First-principles data

paraguanajuatite (Bi$_2$Se$_3$), gold on the bismuth site (Au$_\text{Bi}$), with the pure elements as reservoirs / HSE (remark: not checked against measurements) / formation energy with the Fermi level at midgap 1.57 eV / favored charge state for the Fermi level at the gap center -2 e / energy of formation for net charge +2 with the electron chemical potential at the VBM 1.21 eV / energy of formation for net charge -2 with the electron chemical potential at the VBM 2.41 eV
C grain boundary diffusion along the Σ9 (221)[1$\bar{1}$0] symmetric tilt boundary in fcc Cu / GGA-PBEsol (remark: the same calculation in r2SCAN missed its lab check) / interstitial C E$_m$ ∥ [1$\bar{1}$0] 0.37 eV / interstitial C E$_m$ ∥ [11$\bar{4}$] 1.24 eV
otherwise H-passivated Ge(001)-2×1 surface, reaction GeH3C4H9(g) → GeH2C4H9* + H* (dissociative adsorption) at the two atoms of one dimer (bare Ge and bare Ge), 2.56 nm² cell / RPBE//r2SCAN+rVV10 (remark: r2SCAN+rVV10 missed its lab check on barriers) / forward reaction barrier from the adsorbed state 0.58 eV / E$_{TS}$ relative to separated reactants 0.65 eV / reverse activation barrier E$_a$(rev) 1.57 eV / ΔE‡_overall, largest rise from any state to a subsequent one 0.65 eV
Ga-Zn-O in the amorphous phase (Ga:Zn at. ratio 2:1), O atom (bonded to 2 Ga and 1 Zn; 3.88 Å from the defect) at an O vacancy (charge 0; the missing O was bonded to 2 Ga and 1 Zn; nearest metals Ga at 1.4 Å, Ga at 1.5 Å, Zn at 2.1 Å, Zn at 3.1 Å and Ga at 3.1 Å) / r²SCAN (remark: not checked against measurements; a learned potential made the glass; with the core hole its sign may differ) / initial-state contribution to the O 1s binding energy shift from the average over O atoms in the defect-free film -0.41 eV / defect-induced initial-state shift in the O 1s binding energy of the same atom -0.05 eV
amorphous Ga-Zn oxide (Ga:Zn = 1:5), Zn atom (bonded to 4 O; 2.68 Å from the defect) at interstitial H (charge -1; as a hydroxyl; nearest metals Zn at 2.4 Å, Ga at 2.4 Å, Zn at 2.5 Å, Zn at 2.7 Å and Zn at 2.7 Å) / r²SCAN (remark: not checked against measurements; a learned potential made the glass; metals trap two of the electrons, and in HSE06 such forms are almost never as stable as charge +1; includes a lasting rearrangement of the glass; without the cell's charged background, about 0.2 eV higher per unit of positive charge; with the core hole its sign may differ) / initial-state contribution to the Zn 1s binding energy shift from the average over Zn atoms in the defect-free film 0.30 eV / defect-induced initial-state shift in the Zn 1s binding energy of the same atom 0.03 eV
W substituting for Mo at the (114)[1-10] symmetric tilt grain boundary in C11b MoSi2, one solute atom per 0.81 nm² / GGA-PBEsol (remark: not checked against measurements; the fracture surfaces are metastable) / change in Griffith work of interfacial separation per solute atom (Rice-Wang, negative if embrittling), solute kept at the site where cleavage finds it 0.28 eV
vacancy on the Si site with added H near the HfSiO$_4$/Si(001) interface, 3.1 Å into the Si from interface 1, the upper (001) face of Si against HfSiO4 / HSE (remark: one site in one model; the defect moves or rebonds away from this site; its rebonding leaves an atom further out short of a bond; its depth differs with its charge) / spin-only total magnetic moment of the supercell, charge state +2 1 Bohr magnetons / shortest bond length of the H atom, to Si, charge state +2 1.614 Å / IAO charge of the H atom, charge state +2 -0.12 e / maximum Hirshfeld spin moment on a single atom (Si), charge state +2 0.49 Bohr magnetons
m-HfO$_2$, tungsten-sulfur pair (W$_\text{Hf}$–S$_\text{O}$), charge +1, spin 1/2, on the O site with 4 Hf at a mean 2.20 Å, about C1 symmetry, nucleus: O with 1 W at 1.86 Å and 2 Hf at 2.12 to 2.21 Å, 1.86 Å from the atom with the most spin / PBEsol on HSE06 geometries / isotropic ¹⁷O hyperfine constant A$_{iso}$ 2.59 MHz / A$_{dip}$(¹⁷O) (A∥ = A$_{iso}$ + 2A_dip) -6.72 MHz / oxygen-17 quadrupole coupling constant (QCC) 2.22 MHz / ∫(ρ↑ − ρ↓) dV over the atom's Voronoi cell 0.046 electrons
initially bare Pd(111), after adsorbing 3.8 F per nm², reaction 1/2 F2(g) → F(surface), 0.79 nm² cell / rev-vdW-DF2//r2SCAN+rVV10 (remark: r2SCAN+rVV10 missed its lab check; its electronic state is in doubt; r2SCAN+rVV10's magnetism here may be an artefact) / integral reaction energy at this coverage, averaged from zero coverage -2.14 eV / interval-averaged reaction energy (coverage from 1.3/nm² to the current coverage) -2.14 eV
amorphous-phase LaAlO$_3$, reaction La-O + CH3OH → La-OCH3 + H-O of one molecule with one La-O bond, at one 2.33 Å bond picked as typical, with the attacked La bonded to 7 O, and the leaving O to 1 Al and 2 La at angles of 98° and 131° to the bond / r2SCAN+rVV10 (remark: a learned potential made the glass) / calculated E$_{LUMO}$ − E$_{HOMO}$ at Γ for the starting cell without the molecule 4.15 eV / calculated Γ–Γ gap of the periodic cell at the reactant-complex geometry 4.14 eV
Al$_2$O$_3$(0001) (α phase, clean surface), surface O atom (bonded to H and 3 Al; 0.1 Å below the adsorbate-free surface's top heavy atom) beside the adsorbed product of the step H2 → H* + H* (H2 dissociates at a bond to H), coverage 0.73 per nm² / r2SCAN ΔSCF on r2SCAN+rVV10 geometries (remark: the product may have lower forms) / O 1s core-level binding energy (CLBE, from the surface's pre-adsorption vacuum level, aligned to one measured peak) 537.83 eV / oxygen 1s core-electron binding energy shift (ΔCEBE) from the same level in the substrate 2.50 eV / O 1s initial-state shift vs. the substrate line 1.69 eV / final-state (screening) contribution to the O 1s binding energy shift from the substrate line 0.81 eV
diamond cubic Si (space group Fd$\bar{3}$m, #227), iron-gold pair (Fe$_\text{i}$–Au$_\text{Si}$), charge -1, spin 2, about Cs symmetry, nucleus: Si with 3 Si at 2.34 to 2.39 Å, 1 Au at 2.44 Å and 1 Fe at 2.63 Å, 2.63 Å from the atom with the most spin, mean of 2 alike / r2SCAN on HSE06 geometries (remark: the ground state is unsure) / ∫(ρ↑ − ρ↓) dV over the atom's Voronoi cell 0.152 electrons
Si₂Ge≡Si• centre near the interface of SiO$_2$ on Si$_{0.5}$Ge$_{0.5}$(001) pseudomorphically strained to Si, 0.8 Å into the Si0.5Ge0.5 from interface 2, total charge +1, reaction: Si-H + H on an anion → bare Si + H2 / HISS (remark: one path at one site in one model; the H2 is bound to the site; the reactants have a lower arrangement; the same calculation in HSE06 missed its lab check) / relative IS energy (reference: neutral dangling bond alone + H$_2$ gas + hole at E$_v$ of Si$_{0.5}$Ge$_{0.5}$) 0.42 eV
amorphous-phase Ta$_2$O$_5$, reaction Ta-O + H2S → Ta-SH + H-O of one molecule with one Ta-O bond, at one 1.94 Å bond picked for a low product, with the attacked Ta bonded to 6 O, and the leaving O to 2 Ta at an angle of 133° to the bond / r2SCAN+rVV10 (remark: a learned potential made the glass; other bonds change too; the attacked bond doesn't fully break; a higher saddle may lie on the way) / zero-point correction to E$_{TS}$, with the free gas and the empty glass as reference 0.03 eV
SiMe2(NMe2)2 adsorbed on chlorinated rutile TiO2(110), with 2.6 terminal Cl and 2.6 bridging Cl per nm², coverage 0.87 per nm², intact / r2SCAN+rVV10 (remark: the gap nearly closes, so it's sensitive to the cell and method) / d$_{min}$(H_ads-Ti_surf) 2.60 Å / largest change in silicon-carbon bond length on adsorption -0.013 Å / largest change in silicon-nitrogen bond length on adsorption 0.011 Å
ZnF$_2$ (101) surface, reaction Zn* + 2 F* + 2 Hacac(g) → Zn vacancy + Zn(acac)2(g) + 2 HF(g) at a top Zn atom (originally bonded to 5 F), 1.32 nm² cell / HSE06-D3(BJ)//r2SCAN+rVV10 (remark: r2SCAN+rVV10 missed its lab check on which materials etch) / energy change of the overall reaction per etched atom 2.39 eV